First-principles data

Compound	Symmetry	Method	Remark	Harmonic average of the effective mass of holes over crystal directions [m0]
ZrSnSe4	P3m1	RPBE	doubtful	0.512